* Pt<sub>6</sub>Mn<sub>5</sub>Fe (space group C2/m): r2SCAN (remark: not the ground state) ΔE<sub>f</sub> -0.48 eV/atom
* Sc<sub>3</sub>Sb<sub>2</sub>Te (space group P-3m1): MACE-MPA-0 (machine-learned potential) ΔE<sub>f</sub> -1.03 eV/atom
* SrMgPF (space group P4/nmm): SCAN+rVV10 ΔE<sub>f</sub> -2.31 eV/atom
* Li<sub>2</sub>WF<sub>6</sub> (space group P-31m), P-31m chemical order, 33% hetero-pairs: OFR2 (remark: doubtful: it includes the strain energy of another functional's geometry) ΔE<sub>f</sub> -2.05 eV/atom
* Ni3GaC (space group Pm-3m): r2SCAN+rVV10 ΔE<sub>f</sub> -0.09 eV/atom
* Hg<sub>2</sub>GeSiAs<sub>4</sub> (space group Fmm2): PBEsol (remark: doubtful: it relaxed to a cell whose proportions differ from the given one's by over 8%) ΔE<sub>f</sub> 0.08 eV/atom
* Ti<sub>2</sub>PSn (space group P6<sub>3</sub>/mmc): PBEsol ΔE<sub>f</sub> -0.87 eV/atom
* Cr<sub>2</sub>NiAu (space group P4/mmm): LDA ΔE<sub>f</sub> 0.21 eV/atom
* MgTi<sub>2</sub>Pt<sub>9</sub> (space group P4/mmm): SevenNet-l3i5 (machine-learned potential) ΔE<sub>f</sub> -0.81 eV/atom
* BaAl2SnO6 (space group P4/mmm): PBEsol ΔE<sub>f</sub> -2.37 eV/atom
* C10H8Br2Cl2Bi2Pt (space group P-1): rVV10 ΔE<sub>f</sub> 0.05 eV/atom
* IrPdSi (space group P4/nmm): LDA ΔE<sub>f</sub> -0.39 eV/atom
* beta-InSe, P63/mmc before relaxation: PET-MAD-S 1.6+D3(BJ) (machine-learned potential) ΔE<sub>f</sub> -0.67 eV/atom [measured: InSe (phase not stated): formation enthalpy = -0.6115 eV/atom (298.15 K)]
* Ni<sub>3</sub>CuAl<sub>6</sub> (space group P3m1): MACE-MPA-0 (machine-learned potential) ΔE<sub>f</sub> -0.52 eV/atom
* VAg3 (space group P63/mmc): LDA (remark: doubtful: it includes the strain energy of another functional's geometry) ΔE<sub>f</sub> 0.39 eV/atom
* LaPd<sub>4</sub>Al<sub>2</sub> (space group I4/mmm): MACE-MPA-0 (machine-learned potential) ΔE<sub>f</sub> -0.84 eV/atom
* BaSrAgBi (space group F-43m): RPA@r2SCAN ΔE<sub>f</sub> -0.73 eV/atom
* PbGe<sub>3</sub> (space group I-42d): PBEsol ΔE<sub>f</sub> 0.16 eV/atom
* GaBiV2O8 (space group P-1): PBEsol ΔE<sub>f</sub> -2.04 eV/atom
* Ba<sub>2</sub>SrAu<sub>3</sub>In<sub>9</sub> (space group Fmm2): MS-PBEl (remark: doubtful: it includes the strain energy of another functional's geometry) ΔE<sub>f</sub> -0.55 eV/atom
* HfGe<sub>7</sub>N<sub>8</sub>O<sub>4</sub> (space group Imm2): SCAN (remark: doubtful: it includes the strain energy of another functional's geometry) ΔE<sub>f</sub> -0.62 eV/atom
* Hf<sub>4</sub>Cr<sub>2</sub>IrRh (space group P4/mmm): LDA (remark: doubtful: it includes the strain energy of another functional's geometry) ΔE<sub>f</sub> -0.44 eV/atom
* CdZn<sub>4</sub>Te<sub>5</sub> (space group R-3m): r2SCAN ΔE<sub>f</sub> -0.25 eV/atom
* CdZnS<sub>2</sub> (space group Pna2<sub>1</sub>): r2SCAN+rVV10 (remark: doubtful: it includes the strain energy of another functional's geometry) ΔE<sub>f</sub> -0.91 eV/atom
* La2Cd2Ge (space group Cmcm): MACE-MPA-0 (machine-learned potential) ΔE<sub>f</sub> -0.50 eV/atom
* RbCrSe<sub>2</sub> (space group R-3m): WC ΔE<sub>f</sub> -0.79 eV/atom
* NbW<sub>2</sub>MoTe<sub>8</sub> (space group P3m1): optB86b-vdW ΔE<sub>f</sub> -0.19 eV/atom
* NbMoSiC<sub>3</sub> (space group P3m1), P3m1 chemical order, 36% hetero-pairs: r2SCAN ΔE<sub>f</sub> 0.13 eV/atom
* Pt<sub>3</sub>Ni<sub>5</sub> (space group I-4m2): PET-OMat-S (machine-learned potential) ΔE<sub>f</sub> -0.08 eV/atom
* CoNi<sub>12</sub>Ag<sub>3</sub> (space group P4/mmm): HSE06 (remark: doubtful: it includes the strain energy of another functional's geometry) ΔE<sub>f</sub> 0.18 eV/atom
* Cr<sub>2</sub>Se<sub>3</sub> (space group P-31c): MS1 (remark: doubtful: it includes the strain energy of another functional's geometry) ΔE<sub>f</sub> -0.73 eV/atom [measured: Cr2Se3 (γ): formation enthalpy = -246.7 kJ/mol (298.15 K, from Gibbs energy at 453 K and calorimetric entropies, electrochemical cell)]
* As<sub>5</sub>P<sub>3</sub> (space group P1), P1 chemical order, 75% hetero-pairs: r2SCAN+D3(BJ) ΔE<sub>f</sub> 0.04 eV/atom